First-principles data

We ran DFT-PBEsol on S at the Σ5 [001] symmetric tilt grain boundary with (210) boundary plane in fcc Cu (solute coverage 1.17 atoms/nm²) (remark: the same calculation in r2SCAN missed its lab check) and found that its lowest segregation energy E_seg,min with respect to the most stable solute site in bulk Cu (negative if bound) is -1.08 eV.